DFT results

- Pb3Si5 (Pmm2, #25), (001)-plane biaxial strain: -2%: r²SCAN cell parameter a 3.976 angstrom, lattice parameter b 4.159 angstrom, unit-cell parameter c 12.80 angstrom, mass density 5.978 g/cc, mean nearest-neighbour (NN) spacing 2.483 angstrom, shortest Si–neighbor distance in the first coordination shell 2.366 angstrom